Calculated properties

monoclinic Mg2B2O5 [P21/c, #14] was studied in r2SCAN, where its mean electron mass equals 0.49 electron masses.

orthorhombic Os2Si3 [Pbcn, #60] was studied in r2SCAN, where its mean electron mass equals 0.41 electron masses.

monoclinic Tl3PaV2S6 [C2/m, #12] was studied in r2SCAN, where its mean electron mass equals 0.78 electron masses.

Within r2SCAN, orthorhombic SrSiN2 [Pna21, #33] is found to have a mean electron mass of 2.90 electron masses.

triclinic NaLiLa2Ti4O12 [P1, #1] was studied in r2SCAN, where its mean electron mass equals 1.00 electron masses.

monoclinic C7H15ClN2O [P21, #4] was studied in r2SCAN+rVV10, where its mean electron mass equals 3.60 electron masses.

NpSe4Br6 [P-1] was studied in r2SCAN+rVV10, where its mean electron mass equals 1.30 electron masses.

monoclinic K2BaSn2S4 [C2/m, #12] was studied in r2SCAN+rVV10, where its mean electron mass equals 0.41 electron masses.

Cs3ErF6 [C2/m] was studied in r2SCAN, where its mean electron mass equals 0.50 electron masses.

Within r2SCAN+rVV10, ZrS2Br12 [R-3m] is found to have a mean electron mass of 0.41 electron masses.

monoclinic C10H10Cl4MnN2 [C2/c, #15] was studied in r2SCAN+rVV10, where its mean electron mass equals 11.00 electron masses.

triclinic Ti4O7 [P1, #1] was studied in r2SCAN+U, where its mean electron mass equals 9.30 electron masses.

trigonal RbKZn2AsP [P3m1, #156] was studied in r2SCAN+rVV10, where its mean electron mass equals 0.15 electron masses.

Within r2SCAN+rVV10, monoclinic CsGeClF2 [P21/m, #11] is found to have a mean electron mass of 2.00 electron masses.

K2Li2SeS [P4mm] was studied in r2SCAN, where its mean electron mass equals 0.35 electron masses.

Sr2P2S6 [P21/c] was studied in r2SCAN, where its mean electron mass equals 1.40 electron masses.

RbP15 [P-1] was studied in r2SCAN+rVV10, where its mean electron mass equals 1.10 electron masses.

Within r2SCAN+rVV10, C9H12BNO4 [P21] is found to have a mean electron mass of 4.50 electron masses.

monoclinic Cs3Er2YS6 [C2/m, #12] was studied in r2SCAN+rVV10, where its mean electron mass equals 0.47 electron masses.

Within r2SCAN, monoclinic K2Rh2GeO6 [C2/m, #12] is found to have a mean electron mass of 3.40 electron masses.

Within r2SCAN, monoclinic K3ScF6 [P21/c, #14] is found to have a mean electron mass of 0.62 electron masses.

BaBiRuO6 [P312] was studied in r2SCAN, where its mean electron mass equals 3.90 electron masses.

Na2Sc2PaSe6 [C2/m] was studied in r2SCAN+rVV10, where its mean electron mass equals 1.10 electron masses.

trigonal LaZrSbO6 [P-31c, #163] was studied in r2SCAN, where its mean electron mass equals 0.99 electron masses.

BiAlSe [P21/m] was studied in r2SCAN+rVV10, where its mean electron mass equals 0.50 electron masses.

trigonal ordered CdTe0.2S0.8 [P3m1, #156] was studied in r2SCAN+rVV10, where its mean electron mass equals 0.16 electron masses.

Within r2SCAN, triclinic SrAg(SO4)2 [P-1, #2] is found to have a mean electron mass of 18.00 electron masses.

Within r2SCAN+rVV10, monoclinic C18H11BF2N2O2 [P21, #4] is found to have a mean electron mass of 11.00 electron masses.

monoclinic KMn2Cl6 [C2/m, #12] was studied in r2SCAN+U+rVV10, where its mean electron mass equals 5.90 electron masses.

monoclinic RbFe(SO4)2 [C2/m, #12] was studied in r2SCAN+U, where its mean electron mass equals 31.00 electron masses.

orthorhombic Ag2O [Ibam, #72] was studied in r2SCAN, where its mean electron mass equals 0.84 electron masses. Measurements on Ag2O (Pn-3m) find an electron mass of 0.7 m_e.

Within r2SCAN, monoclinic Na2S3 [C2/c, #15] is found to have a mean electron mass of 0.99 electron masses.